Computed values

crystal	functional	result
orthorhombic AuSn4(110)/tetragonal AlGaAs2(100) [zincblende (110)]	r2SCAN+rVV10	minimum interfacial distance 2.47 Å; interface dipole (ID) -0.37 eV
orthorhombic Ba3GeO(010)/rhombohedral LaAlO3(01-12)	r2SCAN+rVV10	minimum interfacial distance 1.82 Å